formula	space group	case	theory	remark	density of states within about 0.4 eV of the Fermi energy [states/eV per atom]
Zn2CuIrSc4	R-3m	point defect Ca_{Sc} (next to 1 Cu, 3 Ir and 4 Zn), 1 out of 16	r²SCAN	doubtful: the average over energy may be far from the value at the Fermi level itself, and can even change the other way	0.578